Simulation summary

Compound; Symmetry; System; Method; Remark; Result
diamond cubic Si; Fd-3m; Ge on Si's site next to interstitial H, charge 0, spin 1/2, about C3v symmetry, nucleus: Si with 1 H at 1.58 Å and 3 Si at 2.32 Å, 3.29 Å from the atom with the most spin; r2SCAN on HSE06 geometries; "this charge is never the stable one; probably depends on the cell's size; the isotropic part lacks core polarization"; "isotropic ²⁹Si hyperfine coupling a -91.4 MHz; axial ²⁹Si hyperfine coupling b (A∥ = a + 2b) -18.9 MHz"
free-standing HfO₂ slab (parent phase: polar orthorhombic Pca21, orientation: (010), cation layers: 6); -; polar c axis, optimized in-plane lattice constants, as-cut surface areas used, unpassivated; r2SCAN+rVV10; not checked against measurements; "mean bond length in cation layer 1 (counted from the surface, mean of both faces) 2.075 Å; mean bond length in cation layer 2 (counted from the surface, mean of both faces) 2.129 Å; mean bond length in cation layer 3 (counted from the surface, mean of both faces) 2.137 Å"
Al(110) surface carrying 17.8 adsorbed bromine atoms per nm², with no termination before adsorption; -; removal of one surface atom as AlBr(g), 0.90 nm² supercell; RPBE//r2SCAN+rVV10; "not checked against measurements; a rebuilt layer, which a real surface needn't reach; an upper bound"; removal energy (at the easiest site found, with any ligands taken from the surface) -1.76 eV
substitutional nitrogen impurity (N_O) in amorphous InGaZnO₄; -; O site originally coordinated by Zn (1.97 Å) and three In (2.06, 2.20 and 2.21 Å); DFT-HSE06; "a learned potential made the glass; not checked against measurements, and a related check on crystals missed; a single hole may be bound too weakly; one site in one model"; "transition level below conduction band (+1/0) 1.70 eV; transition level below conduction band (0/-1) 1.14 eV; transition level above valence band (+1/0) 0.68 eV; transition level above valence band (0/-1) 1.24 eV"
bare Mo(110); -; "reaction HfCp(OMe)3 → C8H13HfO3* + H* (by C-H scission; HfCp(OMe)3 = (cyclopentadienyl)trimethoxohafnium), 1.12 nm² cell"; RPBE//r2SCAN+rVV10; r2SCAN+rVV10 missed its lab check on barriers; "activation barrier (from the adsorbed state) 1.02 eV; transition-state energy (relative to the separated reactants) 0.63 eV"
α-cristobalite SiO2(101) with 4.9 OCH3 per nm²; -; reaction OMe* + BuSH → SBu* + MeOH (BuSH = butanethiol), 1.63 nm² cell; ωB97M-V//r2SCAN+rVV10; r2SCAN+rVV10 missed its lab check on barriers; "activation barrier (from the adsorbed state) 1.93 eV; transition-state energy (relative to the separated reactants) 1.39 eV"
reaction Ru(CH2CHCHCH2)(PhEt)* + O* → Ru(CH2CHCHCH)(PhEt)* + OH* on Ru(10-11); -; PhEt: ethylbenzene; optB88-vdW//rev-vdW-DF2; the same calculation in rev-vdW-DF2 missed its lab check; activation barrier from the separately adsorbed reactants 1.57 eV
gas-phase dissociation Rh(MeCp)(C4H6) → Rh(C4H6) + MeCp; -; ligand: butadiene; r2SCAN-D4//ωB97X-D3(BJ); not checked against measurements; bond dissociation energy at 0 K 4.36 eV
tetragonal P42/nmc ZrO₂ co-doped with La on 3.12% of cation sites and Cl on 1.56% of anion sites; -; zero pressure, one Zr₃₁LaO₆₃Cl SQS; r2SCAN+rVV10; "this method missed its lab check; the tetragonal cell is distorted, and is tetragonal only on average; functionals disagree widely"; "mean static permittivity (at fixed strain) 50.6; lowest principal static permittivity (at fixed strain) 19.8; middle principal static permittivity (at fixed strain) 57.7; highest principal static permittivity (at fixed strain) 74.4"
gas-phase dissociative ionization e⁻ + PH(iPr) → PH⁺ + iPr + 2 e⁻; -; -; B2GP-PLYP-D3(BJ)//ωB97X-D3(BJ); not checked against measurements; thermochemical threshold energy at 0 K 12.66 eV
interstitial F in amorphous In-Ga-O with an In/Ga atomic ratio of 1/1; -; site of a threefold-coordinated fluoride anion at charge -1, F–In distances of 2.21, 2.32 and 2.39 Å, Fermi energy at the conduction band edge, with respect to ½F₂; HISS; "a learned potential made the glass; not checked against measurements; one site in one model"; formation energy (charge -1) -3.72 eV
alpha-Al₂O₃; -; Hf incorporated on the Al sublattice; DD-RSH-CAM; "spin-orbit coupling matters here, and is left out; less sure for a partly filled d or f shell; the host's gap may be too wide; this method missed its lab check"; "transition level above valence band (+1/0) 8.05 eV; transition level below conduction band (+1/0) 1.93 eV; transition level above valence band (0/-1) 8.73 eV; transition level below conduction band (0/-1) 1.25 eV; transition level above valence band (-1/-3) 9.26 eV; transition level below conduction band (-1/-3) 0.72 eV"
O vacancy with added N near the interface of orthorhombic Hf0.5Zr0.5O2(100) on amorphous SiO2; -; d = 0.7 Å from interface 1, in the o-Hf₀.₅Zr₀.₅O₂ region; DFT-HSE06; "one site in one model; includes a wider rearrangement of the stack; its depth differs with its charge; not checked against measurements"; binding energy (positive if bound) relative to a free N atom (Fermi level at the VBM of orthorhombic Hf0.5Zr0.5O2) 6.58 eV